DFT results

Zr2ZnAs (space group P2_1/m) by r²SCAN -> formation energy -0.86 eV per atom
Y2Cu2In (space group P4/mbm) by r²SCAN -> volume 21.1 Å³ per atom
Ag2S3 (space group Fdd2) by HSE -> magnetic moment 0.00 μB per atom
YCo4Ge6 (space group I-42m) by r²SCAN -> shear modulus 67 GPa, Young's modulus 175 GPa
PbSnS2 (space group P2_1/m), temperature: 600, bands: hse06, carriers: holes, doping: 19 by strained cells' levels (r2SCAN, without spin-orbit coupling) -> holes' deformation potential 4.0 eV
1T-VSe2 (space group P-3m1) by r2SCAN+rVV10 (remark: the magnetic order is undecided) -> magnetic moment 0.36 μB per atom
LiY12Co6 (space group Im-3) by r²SCAN -> density 5.06 g/cm³, energy above competing phases 37 meV/atom, cohesive energy 4.21 eV/atom, states at Fermi level 0.94 per eV per atom
ZrReSi (space group P-62m) by phonons alone in r2SCAN, at 300 K -> mean free path of electrons at 300 K in r2SCAN 8.6 nm
In4SbS8 (space group F-43m) by r²SCAN -> density 4.37 g/cm³, energy above competing phases 115 meV/atom, cohesive energy 3.29 eV/atom, states at Fermi level 0.13 per eV per atom
spinel CuZr2S4 (311) by r2SCAN+rVV10 -> surface energy 1.00 J/m²
Sc3CoGe3 (space group C2/m) by r²SCAN -> shear modulus 69 GPa, Young's modulus 170 GPa
Hf3CuO (space group Cmcm) by the Boltzmann equation for a metal (on r2SCAN's electron-phonon coupling, with PBEsol's spin-orbit correction) -> mean free path of electrons at 300 K in r2SCAN, with any correction for spin-orbit coupling 1.9 nm, phonon-limited resistivity at 300 K in r2SCAN, with any correction for spin-orbit coupling 95.35 μΩ cm, resistivity at 300 K of a square wire 8 nm wide in r2SCAN, with any correction for spin-orbit coupling 60.0 μΩ cm, Drude lifetime of the electrons at 300 K in r2SCAN, with any correction for spin-orbit coupling 4.4 fs, ratio of the highest to the lowest resistivity by direction in r2SCAN, with any correction for spin-orbit coupling 3.12, phonon-limited resistivity at 300 K along the best direction in r2SCAN, with any correction for spin-orbit coupling 53.05 μΩ cm